Simulation summary

r²SCAN-D4//ωB97X-D3(BJ) predicts that gaseous Zr(O)H⁻ (singlet, anion of: hydridooxozirconium) has an electronic energy of the triplet state with respect to the singlet state of 0.15 eV.
r²SCAN-D4//ωB97X-D3(BJ) gives gaseous ScI2⁻ (singlet, anion of: scandium diiodide) an electronic energy of the triplet state with respect to the singlet state of 0.01 eV.
r²SCAN-D4//ωB97X-D3(BJ) gives gaseous AsBr2⁻ (singlet, anion of: arsenic dibromide) (remark: a ground state's spin is unsure) an electronic energy of the triplet state with respect to the singlet state of -0.12 eV.
r²SCAN-D4//ωB97X-D3(BJ) predicts that gaseous MoCl4Br⁺ (singlet, cation of: bromotetrachloromolybdenum) has an electronic energy of the triplet state with respect to the singlet state of 0.80 eV.
B2GP-PLYP-D3(BJ)//ωB97X-D3(BJ) predicts that gaseous RhCp(C2H4) (name: (cyclopentadienyl)(ethylene)rhodium) has an electronic energy of the triplet state with respect to the singlet state of 0.55 eV.
ωB97M-V//ωB97X-D3(BJ) gives gaseous ReS3⁺ (singlet, cation of: rhenium trisulfide) an electronic energy of the triplet state with respect to the singlet state of 0.16 eV.
PBE0-D3(BJ)//ωB97X-D3(BJ) gives gaseous RuHF3 (name: trifluorohydridoruthenium) (remark: a ground state's spin is unsure) an electronic energy of the triplet state with respect to the singlet state of -0.02 eV.
r²SCAN-D4//ωB97X-D3(BJ) gives gaseous ReO2Br (name: bromodioxorhenium) an electronic energy of the triplet state with respect to the singlet state of 0.25 eV.
r²SCAN-D4//ωB97X-D3(BJ) gives gaseous RuO2Cl2 (name: dichlorodioxoruthenium) an electronic energy of the triplet state with respect to the singlet state of 0.13 eV.
PBE0-D3(BJ)//ωB97X-D3(BJ) gives gaseous Rh(hfac)(C2H4) (name: (ethylene)(hexafluoroacetylacetonato)rhodium) an electronic energy of the triplet state with respect to the singlet state of 0.30 eV.
B2GP-PLYP-D3(BJ)//ωB97X-D3(BJ) gives gaseous TiHCl2⁺ (singlet, cation of: dichlorohydridotitanium) (remark: a ground state's spin is unsure) an electronic energy of the triplet state with respect to the singlet state of 0.42 eV.
r²SCAN-D4//ωB97X-D3(BJ) predicts that gaseous VCl3I⁺ (singlet, cation of: trichloroiodovanadium) has an electronic energy of the triplet state with respect to the singlet state of 1.21 eV.